Computed values

baddeleyite-type HfO2, hydrogen in an interstitial position next to a nitrogen atom occupying an oxygen lattice site (H_i–N_O), charge +1, spin 1/2, on the O site with 3 Hf at a mean 2.08 Å, about C1 symmetry, nucleus: Hf with 6 O at 2.03 to 2.21 Å and 1 N at 2.50 Å, 2.5 Å from the atom with the most spin by r²SCAN on HSE06 geometries (remark: this charge is never the stable one) → net spin on the atom (in its Voronoi cell) 0.019 electrons
Mo_i in amorphous HfAl2O5, total charge +5, E_F halfway between the band edges, sample mean over cells with the metal at each cell's lowest-energy site by r2SCAN (remark: not checked against measurements; a learned potential made the glass) → solution energy (against bulk Mo) 3.46 eV, solution energy (against a free Mo atom) -2.16 eV
an O vacancy near the interface of Al2O3 on Al0.25Ga0.75N(0001), 2.9 Å into the amorphous Al2O3 from interface 2, the N face, (000-1), of Al0.25Ga0.75N against Al2O3, at a site bonded to 3 Al by HSE06 (remark: one site in one model; includes a wider rearrangement of the stack; a lower structure may be missing; this method missed its lab check) → transition level above valence band of Al0.25Ga0.75N (+2/0) 1.96 eV, transition level below conduction band of Al0.25Ga0.75N (+2/0) 1.76 eV, transition level above valence band of amorphous Al2O3 (+2/0) 2.76 eV, transition level below conduction band of amorphous Al2O3 (+2/0) 2.68 eV
acetic acid adsorbed on Ge(100)-(2×1), with one H on each dimer atom, non-dissociative adsorption, θ = 0.78 nm⁻² by r²SCAN+rVV10 (remark: not checked against measurements) → adsorption energy (negative if bound) -0.38 eV
ScAu2In [Fm-3m], r2SCAN-relaxed structure by r²SCAN with spin–orbit coupling + Boltzmann transport with a constant mean free path (remark: the same calculation in r2SCAN missed its lab check; the mean Hall coefficient's sign depends on the scattering that is assumed) → ordinary weak-field Hall coefficient at 295 K (negative if electron-like) -0.299 ×10⁻¹⁰ m³/C
monoclinic-phase HfO2(010) capacitor with W(110) electrodes and 5.6 excess O atoms per nm², O atom (bonded to 1 Al at 1.89 Å, 1 W at 2.01 Å and 1 Hf at 2.09 Å; bonded to the added Al; 2.0 Å into the monoclinic HfO2(010) from the electrode's outer plane) at Al on Hf's site (3.0 Å into the monoclinic HfO2(010) from the electrode's outer plane) in a stack by LAK ΔSCF on r²SCAN geometries (remark: atoms' shifts narrowly missed their lab check; one small model of the interface; the shift's zero is unsure by a few tenths of an eV) → core-level O 1s binding-energy shift (relative to the mean line 3 to 5.5 Å from the metal in the monoclinic HfO2(010) without the defect) -1.02 eV
Ru(0001)-(2×2) with 0.25 ML of O in hcp sites, surface Ru atom (bonded to H and 9 Ru; 1.2 Å below the adsorbate-free surface's top heavy atom; one of 2 alike) beside reacted SiH3 (split into SiH2 (on O and Ru) and H (on Ru)), coverage 0.99 × 10¹⁴ cm⁻² by PBEsol ΔSCF on r²SCAN+rVV10 geometries (remark: its lab check passed, but had no case like this; other products may be lower) → core-level Ru 3d5/2 binding energy (from the Fermi level, calibrated to one measured line) 279.61 eV, core-level Ru 3d5/2 binding-energy shift (relative to the substrate's own line) -0.39 eV
GaEt3 adsorbed on bare monoclinic ZrO2(-111), coverage 0.75 per nm², intact by HSE06-D3//r²SCAN+rVV10 (remark: not checked against measurements) → adsorption energy (negative if bound) -2.00 eV
Me-amd* + SiH3* formation from SiH3N(C(CH3)(NCH3))(CH3)* on (111)-oriented, Ni/Si-terminated NiSi, Me-amd: N,N'-dimethylacetamidinate by RPBE//rev-vdW-DF2 (remark: it probably has a faster way to split) → activation barrier from the adsorbed reactant 0.66 eV, energy of the transition state relative to the gas-phase reactant 0.23 eV
BPSG dielectric containing three boron and two phosphorus atoms per 14 silicon atoms (represented by Si28B6P4O75), reaction P-O + H2 → P-H + H-O of one molecule with one P-O bond, one site chosen for a low-lying TS, bond length 1.56 Å, attacked P neighbors: 4 O, leaving O neighbors: 1 P + 1 Si, P–O–Si angle: 152° by PBE0-D3(BJ) on r²SCAN+rVV10 geometries (remark: the glass is a bond-switching model; the highest of 3 saddles; the H passes by way of another atom; a higher saddle may lie on the way) → calculated gap of the cell at Γ (at the transition state) 6.96 eV
amorphous Al2O3 (7.2 F nm⁻²), reaction AlCl2* + F* → Al vacancy + AlFCl2(g) at a top Al atom (originally bonded to 2 O and 2 F), 1.11 nm² slab cell by RPBE//r²SCAN+rVV10 (remark: not checked against measurements; a state may be metastable; one patch of a glass that a learned potential made; the surface is metastable, as it has a lower form) → desorption energy of the etch product 1.62 eV
Co [P6_3/mmc], unsupported nanowire of diameter 0.61 nm with its axis along [2-1-10], made, 7 atoms per unit cell by PBEsol (remark: this method missed its lab check on elements' work functions) → work function 4.49 eV